ScZnInO4 (R3m) by GGA-PBE → theoretical minimum vertical band gap 1.810 eV
4H-stannic sulfide (P63mc, No. 186), freestanding sheet, 4 layers by LDA → theoretical minimum vertical band gap 1.348 eV; vs experiment: bulk SnS2 (CdI2 type (C6), P-3m1): smallest direct gap 2.88 eV (direct transition, optical absorption)